{"compound": "O diffusion along the Σ5 (310)[001] symmetric tilt grain boundary in bcc Nb", "method": "RPBE", "remark": "the same calculation in r2SCAN missed its lab check", "segregation energy from the energetically most favorable site in bulk niobium (negative if exothermic) [eV]": -0.25}